{"compound": "ZnNi2Pt", "space_group": "I-4m2", "method": "MACE-MPA-0 (machine-learned potential)", "average volume per atom [Å^3/atom]": 12.8}
{"compound": "VCu2S4", "space_group": "P-42m", "system": "under biaxial strain of +2.4% in the (001) plane", "method": "r²SCAN+D3(BJ)", "remark": "doubtful", "minimum optical phonon frequency ω_min at the Γ point (imaginary modes negative) [1/cm]": 83.03}
{"compound": "BiTaLi2O6", "space_group": "R3", "system": "under biaxial strain of +1% in the (0001) plane", "method": "r2SCAN", "minimum optical phonon frequency ω_min at the Γ point (imaginary modes negative) [1/cm]": 160.8, "mean clamped-ion dielectric constant": 5.327, "n_∞ (orientational average)": 2.308, "birefringence Δn (n_e − n_o)": 0.069}
{"compound": "Ag2In", "space_group": "Fd-3m", "method": "PET-OMat-S (machine-learned potential)", "remark": "without LO-TO splitting", "top zone-centre optical mode [1/cm]": 226}